Calculated properties

formula & case & functional & remark & most stable defect charge state with the Fermi energy at the valence-band maximum of Si₀.₇₅Ge₀.₂₅ [e] & stable charge state at the CBM of Si₀.₇₅Ge₀.₂₅ [e] \\
\hline
Ti on Si's site near the interface of pseudomorphic Si0.75Ge0.25 on Si(001) & 2.0 Å into the Si from interface 1, at a site bonded to 4 Si & HISS & one site in one model; shallow levels aren't counted & 0.00 & -1 \\
N on Si's site near the interface of SiO2 on Si0.75Ge0.25(001) strained to Si & 2.4 Å into the Si0.75Ge0.25 from interface 1 & DFT (r2SCAN) & one site in one model; shallow levels aren't counted; includes a wider rearrangement of the stack & 0.00 & -1 \\